The C<sub>O</sub>-H<sub>i</sub> complex in α-quartz silicon dioxide (charge 0, C1 symmetry, local vibrational mode: the 2nd highest of 2, a bend or wag of H across its bond to C, in a phonon gap) was studied in r2SCAN meta-GGA (remark: its lab check passed, but had no case like this), where its harmonic wavenumber equals 922 cm-1 and its harmonic wavenumber (¹³C in place of ¹²C at the defect's C) equals 913 cm-1. Within r2SCAN meta-GGA, an O atom (bonded to 3 In; 3.54 Å from the defect) at an O vacancy holding one H (charge +1; as H on metal; the missing O was bonded to 2 In and 1 Zn; nearest metals In at 2.1 Å, Zn at 2.5 Å, In at 2.6 Å, Zn at 2.9 Å and Zn at 3.7 Å) in low-density amorphous InGaZnO<sub>4</sub> (4.75 g/cm³) (remark: not checked against measurements; a learned potential made the glass; without the cell's charged background, about 0.2 eV higher per unit of positive charge; with the core hole its sign may differ) is found to have an initial-state O 1s binding-energy shift (relative to its element's mean in the defect-free film) of 0.11 eV and an initial-state O 1s binding-energy shift (relative to the same atom without the defect) of -0.12 eV.